First-principles data

| formula | space group | case | expt. | method | remark | result |
|---|---|---|---|---|---|---|
| MnGeCl4 | C2/m | sheet, 2 layers | - | rVV10 | - | largest spin moment on one atom 4.484 μB |
| MoVSe2Te2 | Pm | sheet, 1 layer | - | HSE06 hybrid DFT | - | largest spin moment on one atom 1.511 μB |
| VSiO3 | C2/c | - | - | r2SCAN meta-GGA | not the ground state | largest spin moment on one atom 2.434 μB |
| Au4K16TeCl11 | I4/mmm | - | - | BEEF-vdW | - | largest spin moment on one atom 0.405 μB |
| InCuGeO4 | Cc | germanium-site chromium (Cr_Ge), 1 in 4 | - | MGGAC | doubtful: differences from other cells or methods may come from unequal k-meshes, smearings or other settings | largest spin moment on one atom 1.978 μB |
| FeCsS2O8 | P-3 | - | - | LDA+U | not the ground state | largest spin moment on one atom 4.382 μB |
| lanthanum ferrite | Imma | - | LaFeO3 (orthorhombic perovskite, Pnma): ordered moment 4.4 μB (for Fe, neutron diffraction) | HSE06 hybrid DFT | - | largest spin moment on one atom 4.188 μB |
| AlCuF6(11-20) surface | R-3 | 9.7 Å film | - | DFT (PBEsol) | - | largest spin moment on one atom 1.091 μB |
| BiVO3(100) surface | Pnma | 8.4 Å film | - | r2SCAN+rVV10 | - | largest spin moment on one atom 1.690 μB |
| BiBa4I5 | Immm | neutral barium vacancy (V_Ba) (7-fold site), 30-atom cell | - | r2SCAN meta-GGA | doubtful | largest spin moment on one atom 0.617 μB |
| TeSO4 | Cc | neutral lithium in an interstitial position (Li_i), 24-atom cell | - | HSE06 hybrid DFT | doubtful: the result may have an error that comes from the set-up or the analysis | largest spin moment on one atom 0.230 μB |
| ReLi2Br6 | P-31m | two-dimensional crystal, 2 layers | - | r2SCAN meta-GGA | not the ground state | largest spin moment on one atom 2.205 μB |
| PbHgEu(10-10) surface | P6_3mc | 4.3 Å film | - | r2SCAN meta-GGA | - | largest spin moment on one atom 6.628 μB |
| AgZn17Se18 | R3m | - | - | optB88-vdW | doubtful | largest spin moment on one atom 0.000 μB |
| Ti2TaO6(001) surface | P4_2/mnm | 8.9 Å film | - | PBEsol+SOC | - | largest spin moment on one atom 0.522 μB; largest orbital moment on one atom, in size 0.010 μB |
| NiMgP2O7 | C2 | - | - | r2SCAN meta-GGA | - | largest spin moment on one atom 1.732 μB |
| PrTeCl | P4/nmm | chlorine-site selenium (Se_Cl), 25% Se | - | HSE06 hybrid DFT | doubtful | largest spin moment on one atom 1.914 μB |
| ZrTiI5Br | Cm | - | - | HSE12s | doubtful: the k-mesh, or the interpolation on it, may be too coarse | largest spin moment on one atom 1.411 μB |
| CuAsF5 | C2/c | two-dimensional crystal, 1 layer | - | DFT-LDA | not the ground state | largest spin moment on one atom 0.000 μB |
| manganese(II) fluorosulfate | P-3 | - | - | optPBE-vdW | - | largest spin moment on one atom 4.537 μB |
| Ca2VMnO7 | Cm | - | - | r2SCAN+rVV10 | - | largest spin moment on one atom 1.505 μB |
| ZnVSrF6 | P312 | - | - | DFT (PBEsol) | - | largest spin moment on one atom 2.353 μB |
| Fe2CuInSe4 | I-42m | - | - | r2SCAN+rVV10 | - | largest spin moment on one atom 3.336 μB |
| magnesium acetylide | P4_2/mnm | magnesium-site iridium (Ir_Mg), 1 in 16 | - | r2SCAN meta-GGA | doubtful: the result may have an error that comes from the set-up or the analysis | largest spin moment on one atom 0.603 μB |
| potassium manganese chloride(100) surface | P4/mbm | 3.4 Å film | - | HSE06 hybrid DFT | not the ground state | largest spin moment on one atom 4.571 μB |
| HoNaS2 | R-3m | - | - | HSE06 hybrid DFT | not the ground state | largest spin moment on one atom 3.954 μB |
| TiAl2Cl8 | C2/c | - | - | HLE16 | - | largest spin moment on one atom 1.839 μB |
| VLa2MgO6(11-20) surface | R-3 | 8.3 Å film | - | r2SCAN meta-GGA | doubtful: the result may have an error that comes from the set-up or the analysis | largest spin moment on one atom 0.810 μB |
| Ca2CoCuN2 | Pmmm | - | - | r2SCAN meta-GGA | - | largest spin moment on one atom 1.445 μB |
| NdH2O2Cl | P2_1/m | - | - | HSE06 hybrid DFT | - | largest spin moment on one atom 2.825 μB |
| AuBiO2 | C2/m | neutral Bi-on-Au antisite (site 2 of 2), 32-atom cell | - | r2SCAN+D3(BJ)-ATM | doubtful: differences from other cells or methods may come from unequal k-meshes, smearings or other settings | largest spin moment on one atom 0.356 μB |
| Zn2Ni3Mn(10-10) surface | P-3m1 | 3.5 Å film | - | HSE12 | doubtful: the result may have an error that comes from the set-up or the analysis | largest spin moment on one atom 4.201 μB |